Formula, Space group, Method, Result, experimental value
Sr6(BP4O16)(PO4), No. 120, r²SCAN, elastic shear modulus 36.1 GPa; Young's modulus E 93.1 GPa; Poisson's ratio σ 0.29; volumetric mass density 3.69 g/cm3; bulk modulus −V(∂P/∂V) 73.8 GPa; universal elastic anisotropy index 0.10, "density = 3.691 g/cm³ (tetragonal, powder, X-ray density)"
C10H20N2O8, No. 7, HSE, calculated VBM–CBM gap 6.53 eV, -
C4H18Cl6Hg3N2O2S2, P-1, r2SCAN+rVV10, "number of electrons in occupied 3p states per Cl atom 5.7; chlorine 3p band centre (filled states only, valence band top at zero) -1.37 eV", -
Bi6MgO8(SO4)2, No. 5, r2SCAN shifted to the HSE06 gap, optical absorption edge at 1 μm⁻¹ (direct transitions only) 4.37 eV; calculated blueshift of the absorption onset from the bandgap 0.06 eV; optical absorption edge at 10 μm⁻¹ (direct transitions only) 5.11 eV; α_dir(589 nm) 0.00 per μm; limiting efficiency of a 0.5-micrometre-thick solar cell based on the direct absorption spectrum 0.0 %, -
K4AcPu3O12, No. 139, r²SCAN, formation energy from the elements -2.71 eV per atom, -
Sc2RuGa, No. 123, r²SCAN, DOS(EF) 0.43 per eV per atom, -
Ba2GdAlTe5, No. 2, r2SCAN+rVV10, largest sphere-integrated spin magnetisation 7.02 μB, -
LaAu3Ga2, No. 12, r²SCAN, number of electrons in occupied 4s states per Ga atom 1.3; EF-referenced center of mass of the occupied Ga 4s partial DOS -6.60 eV; number of electrons in occupied 4p states per Ga atom 2.4; EF-referenced center of mass of the occupied Ga 4p partial DOS -3.26 eV, -
CdAu2F12, C2/c, r²SCAN, electron effective mass mn* (density of states) 10 m_e; Nc at room temperature 8e+20 per cm³; energy distance from the lowest conduction band to the next 0.00 eV; mh 12 m_e; valence-band density-of-states effective mass 16 m_e; NV (300 K) 1.6e+21 per cm³, -
LaYS2, No. 123, r²SCAN, average Bader volume per La atom 21.2 Å^3; average Bader volume per Y atom 16.7 Å^3; average Bader volume per S atom 27.9 Å^3, -
C16H10BrNO2, P-1, r2SCAN+rVV10, calculated direct gap Eg^dir 2.50 eV, -
KLiVCl6, No. 5, r2SCAN+U+rVV10, average electron effective mass 9.10 m_e, -
La2Sc3In4, No. 14, r²SCAN, unscreened plasma frequency 1.34 eV; √⟨v_F²⟩ 1.86 ×10⁵ m/s; ρλ 55.1 ×10⁻¹⁶ Ω m²; minimum plasma frequency 1.01 eV; largest intraband plasma frequency 1.61 eV; figure of merit ρλ along the optimal transport axis 42.3 ×10⁻¹⁶ Ω m², -
Y2ZrCo2, No. 71, r²SCAN, stiffness coefficient c44 24.4 GPa; stiffness coefficient c55 47.4 GPa; stiffness coefficient c66 39.2 GPa, -
WPd6Pt, No. 38, r²SCAN, DOS(EF) 0.67 per eV per atom, -
Cs3SrMn2Br9, No. 164, r2SCAN+U+rVV10, calculated VBM–CBM gap 4.27 eV, -